Simulation summary

Within r2SCAN, rhombohedral CsTe2O6 (R-3m, rhombohedral) is found to have a maximum zone-center phonon frequency without the nonanalytic correction of 744 cm-1 and an integrated infrared intensity per unit volume over the 770–1250 cm⁻¹ region of 0.00 km/mol per Å³.

trigonal Na2GeTeO6 (P-31c, trigonal) was studied in an optimally tuned hybrid (PBE-based, with a spin-orbit correction), where its calculated E_g^dir − E_g (optimally tuned hybrid) equals 0.06 eV.

Within r2SCAN+rVV10, tetragonal CuIn5Te8 (P-42m, tetragonal) is found to have a shear modulus G of 16 GPa and a modulus of elasticity of 41 GPa.

tetragonal LiNiVO4 (P4_322, tetragonal) was studied in r2SCAN+U, where its bulk modulus B equals 135 GPa.

tetragonal V3Mo5 (P4/mmm, tetragonal) was studied in r2SCAN, where its total magnetic moment per atom equals 0.00 Bohr magnetons per atom.

orthorhombic HfZr2N4 (Cmcm, orthorhombic) was studied in r2SCAN with independent particles and HSE06's gap, at long wavelengths, where its Δn(ω→0) in the IPA equals 0.398 and its independent-particle refractive index in the long-wavelength limit equals 3.16.

Within r2SCAN, orthorhombic ScAlGe (Cmcm, orthorhombic) is found to have an average volume per atom of 17.9 Å^3/atom.

Within r2SCAN, orthorhombic Mg3CdSe4 (Pmn2_1, orthorhombic) (temperature: 300) is found to have a lattice contribution to the thermal conductivity at 300 K, maximized over direction (Boltzmann equation, r2SCAN functional) of 7.36 W/(m·K), an isotopically pure average lattice thermal conductivity at 300 K (r2SCAN, BTE) of 6.94 W/(m·K), a four-phonon scattering fraction for heat-carrying modes at 300 K from the Boltzmann transport equation with r2SCAN of 14.2 %, a mean free path above which phonons carry half of the heat at 300 K (Boltzmann transport, r²SCAN) of 117.5 nm, a lattice thermal conductivity κ_a at 300 K from r2SCAN BTE calculations of 6.75 W/(m·K) and a lattice thermal conductivity along the b axis at 300 K (BTE, r2SCAN) of 5.90 W/(m·K).

Within r2SCAN, orthorhombic Ti2TaSn (Cmcm, orthorhombic) is found to have a bulk modulus B of 144 GPa.

In the lab, ZnF2 (P42/mnm) shows a shear modulus of 39.4 GPa. Within r2SCAN, orthorhombic ZnF2 (Pbcn, orthorhombic) is found to have a shear modulus G of 36 GPa and a modulus of elasticity of 96 GPa.

orthorhombic Fe4Ni5Zn (Pmmm, orthorhombic) was studied in r2SCAN+DMFT at 600 K with a fixed double counting, paramagnetic, from the conductivity under 0.5 eV, where its plasma energy from the DMFT conductivity integrated up to 0.5 eV equals 4.84 eV.

Within r2SCAN+U, hexagonal Mg2W3O8 (P6_3mc, hexagonal) is found to have a bulk modulus B of 185 GPa.